{"formula": "InGaZnO₄ (amorphous, low density, 5.24 g/cm³)", "case": "O atom (bonded to 3 In and 1 Zn; 3.48 Å from the defect) at interstitial H (charge +1; as a hydroxyl; nearest metals Ga at 2.3 Å, Zn at 2.6 Å, In at 2.6 Å, Zn at 3.1 Å and Zn at 3.4 Å)", "xc": "LAK on r2SCAN geometries", "remark": "such values missed their lab check; a learned potential made the glass", "quadrupole coupling C_Q of ¹⁷O [MHz]": -1.62}